With rVV10, we obtain for C6H8N10O10 (space group P-1, triclinic) a conduction-band effective mass of 4.06 m_0.